formula  case  theory  remark  Si 2p3/2 binding energy (referenced to the vacuum level of the adsorbate-free surface, calibrated to one measured line) [eV]  ΔE<sub>B</sub>(Si 2p3/2) relative to the substrate line [eV]  initial-state contribution to the Si 2p3/2 core-level shift relative to the substrate peak [eV]  screening component of the substrate-referenced silicon 2p3/2 binding-energy shift [eV]
dehydrated amorphous SiO<sub>2</sub> surface exposing strained silicon atoms and bearing 1.4 free OH groups per square nanometer  surface Si atom (bonded to 3 O, and to O of the adsorbate; 3.1 Å below the adsorbate-free surface's top heavy atom) beside reacted MeCHO (inserted into a surface Si-O bond), surface coverage 0.69 nm⁻²  r²SCAN ΔSCF on r²SCAN+rVV10 geometries  its lab check passed, but had no case like this; one small patch, and a learned potential made the glass; the surface is metastable, as it has a lower form; other products may be lower  108.69  -0.12  -0.15  0.03